Computed values

* single H2O inserted into amorphous In-Ga-Zn oxide (2:1:2 cation ratio) as an intact molecule or an OH pair, E_F at the CBM, relative to gas-phase H2O: HSE06 (remark: a learned potential made the glass; not checked against measurements, and a related check on crystals missed; without dispersion) standard deviation over sites beside voids of the formation energy (charge 0, as two hydroxyls) 0.32 eV
* niobium-doped α-Ga₂O₃ (R-3c), 3.12% Ga-site substitution, 1.3×10²¹ cm⁻³, periodic dopants in charge state q = 0, undoped lattice parameters from r2SCAN, w/o SOC: TASK on r2SCAN geometries (remark: not checked against measurements; one dopant per cell can't show mixed charge states) number of free carriers per dopant in the host's bands 0.00
* Ir(111), with a quarter layer of O in fcc hollows (2×2), Si atom (in Br2Si; bonded to 2 Br, and to O and Ir of the surface) of reacted SiBr4 (split into Br2Si (on Ir and O) and 2 × Br (on Ir)), coverage 0.98 per nm²: PBEsol ΔSCF on r2SCAN+rVV10 geometries (remark: its lab check passed, but had no case like this; other products may be lower) core-level Si 2p3/2 binding energy (from the Fermi level, calibrated to one measured line) 100.61 eV
* grain boundary diffusion of Mn along the Σ5 (310)[001] symmetric tilt grain boundary in fcc Rh: RPBE (remark: the same calculation in r2SCAN missed its lab check) segregation energy from its most stable site in bulk Rh (negative if bound) -0.05 eV
* aluminium nitride (AlN), complex of B substituting for Al and Sc substituting for Al, charge +1, spin 1/2, about Cs symmetry, nucleus: Al with 4 N at 1.86 to 1.89 Å, 1.89 Å from the atom with the most spin, mean of 2 alike: DD-PBE0 on HSE06 geometries quadrupole coupling eQVzz/h of ²⁷Al -4.34 MHz, net spin on the atom (in its Voronoi cell) 0.000 electrons
* amorphous Si3N4 with 4.3 F and 4.3 NH per nm², Cl atom (bonded to Hf; one of 4 alike) of intact adsorbed HfCl4, coverage 0.86 per nm²: r2SCAN+rVV10 (remark: one small patch, and a learned potential made the glass; the surface is metastable, as it has a lower form) bond length Cl-Hf 2.35 Å, height above the adsorbate-free surface's top heavy atom 1.7 Å
* amorphous Ga-Zn-O with Ga:Zn = 1:5, H atom (neighbours Zn at 1.61 Å (which has 3 O), Ga at 1.72 Å (4 O); nearest O at 2.46 and 2.59 Å) at interstitial H (charge -1; as H on metal; nearest metals Zn at 1.6 Å, Ga at 1.7 Å, Ga at 3.1 Å, Zn at 3.2 Å and Zn at 3.4 Å): LAK on r2SCAN geometries (remark: such values missed their lab check, which had only other elements; a learned potential made the glass; usually not the lowest form at this charge) quadrupole coupling C_Q of ²H 0.082 MHz, field-gradient asymmetry η 0.26
* germanium (Ge), interstitial Mn atom, at the measured lattice, charge +1, spin 2, about C3v symmetry, nucleus: Ge with 4 Ge at 2.45 to 2.51 Å and 1 Mn at 2.86 Å, 2.86 Å from the atom with the most spin, mean of 3 alike: HSE06 (remark: the isotropic part lacks core polarization) principal ⁷³Ge hyperfine value (smallest in size) -2.29 MHz, principal ⁷³Ge hyperfine value (middle in size) -2.67 MHz, principal ⁷³Ge hyperfine value (largest in size) -4.22 MHz